Simulation summary

BiCaSbO$_4$ (space group C2/m) / r2SCAN / CBM effective mass 0.66 m0
Rb2CaZn2S4 (space group C2/m) / mBEEF / CBM effective mass 0.34 m0
As$_2$S$_2$Se (space group P2$_1$/c) / rVV10 (remark: doubtful: it relaxed to a cell whose proportions differ from the given one's by over 8%) / CBM effective mass 0.59 m0
CuMgP (space group F$\bar{4}$3m) / r²SCAN+D4 (remark: doubtful) / CBM effective mass 0.44 m0
ordered Cd$_{0.2}$Zn$_{0.8}$S$_{0.8}$Se$_{0.2}$ (space group I$\bar{4}$m2) / r²SCAN+D4 / CBM effective mass 0.18 m0
BiAg$_3$Rb$_2$CsSb (space group R3m) / PBEsol+D3 / CBM effective mass 0.23 m0
ordered In$_{0.2}$Al$_{0.8}$As$_{0.4}$Sb$_{0.6}$ (space group Cm) / r2SCAN / CBM effective mass 0.27 m0
RbNaZnS2 (space group C2/c) / PBEsol / CBM effective mass 0.26 m0
Ag$_2$TeI$_6$ (space group R$\bar{3}$) / rVV10 (remark: doubtful) / CBM effective mass 0.79 m0
SnIn$_2$GeO$_7$ (space group Cm) / PBEsol / CBM effective mass 0.22 m0
AgRaSF (space group P4/nmm) / r2SCAN / CBM effective mass 0.31 m0
In$_3$AlGaBP$_6$ (space group Cm) / PBEsol / CBM effective mass 0.45 m0
Ca4Mg2As2BiSb (space group Cm) / AK13 / CBM effective mass 0.42 m0
Mg2SiO4 (space group Fd-3m) / HSE06 / CBM effective mass 0.39 m0
ordered Ge$_{0.5}$Sn$_{0.5}$Se$_{0.75}$Te$_{0.25}$ (space group Amm2) / HISS (remark: doubtful: the k-points may have missed a band edge, or a crossing of bands) / CBM effective mass 0.24 m0
ordered In$_{0.6}$Ga$_{0.4}$P (space group C2) / LDA / CBM effective mass 0.05 m0
Ca4NiS6 (space group R-3c) / HSE06 / CBM effective mass 0.36 m0
RbHI2 (space group I4/mcm) / r2SCAN / CBM effective mass 0.73 m0
FeOCl-type ZrNCl, atomically thin sheet, 3 layers / HSE06+D3(BJ) / CBM effective mass 0.35 m0
IrAsTe (space group Pca21) / TASK / CBM effective mass 0.89 m0
NaMg2InSe4 (space group I-42m) / r2SCAN / CBM effective mass 0.24 m0
Fr2AgAuCl6 (space group I4/mmm) / PBEsol / CBM effective mass 0.31 m0
ordered BaAl$_{1.5}$Ga$_{0.5}$Se$_4$ (space group Pm) / PBEsol / CBM effective mass 0.50 m0
NaFrS (space group Cmcm) / r2SCAN / CBM effective mass 0.27 m0
GaAuZr (space group F$\bar{4}$3m) / LDA / CBM effective mass 0.37 m0
SnCs$_2$Cl$_6$ (space group P$\bar{3}$m1) / r2SCAN / CBM effective mass 0.79 m0
CdRb$_4$P$_2$ (space group R$\bar{3}$m) / SCAN+rVV10 / CBM effective mass 0.28 m0
AlGa$_4$N$_3$P$_2$ (space group C2) / HSE06 / CBM effective mass 0.18 m0
Bi$_2$BaB$_2$O$_7$ (space group R32) / PBEsol / CBM effective mass 0.58 m0
InAlO$_3$ (space group C2/m) / PBEsol / CBM effective mass 0.29 m0
YLaSbO$_4$I (space group I4/mmm) / r2SCAN / CBM effective mass 0.43 m0
BiSr$_4$Cs$_2$SbO$_{10}$ (space group C2/m) / vdW-DF3-opt1 / CBM effective mass 0.60 m0